At the r2SCAN level, ScZr2TiN4 (space group P2/m) shows a quadrupole coupling size (Ti) of 2.88 MHz and a highest NQR line (Ti) of 0.600 MHz. According to r²SCAN+rVV10, Tl2CuMgCl5 (space group Cmc21) has a quadrupole coupling size (Mg) of 2.59 MHz and a highest NQR line (Mg) of 0.725 MHz. At the r²SCAN+rVV10 level, KCdAsBr6 (space group P312) shows a quadrupole coupling size (Br) of 186 MHz and a highest NQR line (Br) of 105 MHz. At the r²SCAN+U level, Mg6VO8 (space group Fm-3m) shows a quadrupole coupling size (V) of 13.2 MHz and a highest NQR line (V) of 2.81 MHz.